First-principles data

PW91 run on TaNbW2 (F-43m), at 12 GPa finished: DOS near EF (about ±0.2 eV) = 0.631 states/eV per atom, Fermi-surface average of vF = 7.412 10⁵ m/s
PBE run on Au3Cd2 (C2/m, monoclinic), under uniaxial strain of -1% in the [010] direction finished: DOS near EF (about ±0.2 eV) = 0.260 states/eV per atom
r²SCAN+rVV10 run on Ca2TiRuO6 (P4/mmm) finished: DOS near EF (about ±0.2 eV) = 0.120 states/eV per atom
PBEsol run on Ti2CN (R-3m, rhombohedral), (0001) biaxial strain, ε∥ = +3%, ε⊥ = 0 finished: DOS near EF (about ±0.2 eV) = 0.339 states/eV per atom, Fermi-surface average of vF = 5.783 10⁵ m/s, E(ε) − E(0) = 34.89 meV per atom, mean in-plane stress (negative in compression) = 18.48 GPa
LDA run on ZrIr4Ga (F-43m, cubic) finished: DOS near EF (about ±0.2 eV) = 0.974 states/eV per atom
PBE run on Cd (Fm-3m) finished: DOS near EF (about ±0.2 eV) = 0.383 states/eV per atom, Fermi-surface average of vF = 14.72 10⁵ m/s, C11 = 59.91 GPa, C12 = 31.40 GPa, C44 = -1.95 GPa
PBE run on Fe2PtNi (P3m1) finished: DOS near EF (about ±0.2 eV) = 1.022 states/eV per atom, Fermi-surface average of vF = 2.867 10⁵ m/s, electron spin polarization in an energy window around EF = -64.80 %, max. atomic spin moment ms = 2.780 μ_B, direction-averaged ωp = 5.815 eV, free-carrier plasma energy in the ab plane = 6.449 eV
PBEsol run on Pb2GeSi5 (Cm, monoclinic), under uniaxial strain of -2% in the [010] direction finished: DOS near EF (about ±0.2 eV) = 0.091 states/eV per atom, E(ε) − E(0) = 2.781 meV per atom, uniaxial normal stress (compression negative) = -1.839 GPa
PBE run on HfPtSi2 (Pmmm, orthorhombic), same cell size and shape as TiPtSi2 finished: DOS near EF (about ±0.2 eV) = 0.448 states/eV per atom, Fermi-surface average of vF = 6.038 10⁵ m/s
LDA run on zirconium mononitride (P6_3/mmc, hexagonal) finished: DOS near EF (about ±0.2 eV) = 0.366 states/eV per atom, Fermi-surface average of vF = 4.712 10⁵ m/s
SCAN run on GePb3 (P-4m2) finished: DOS near EF (about ±0.2 eV) = 0.289 states/eV per atom
PBE run on Cd4Se3S (Pm-3m, cubic) (remark: doubtful) finished: DOS near EF (about ±0.2 eV) = 0.137 states/eV per atom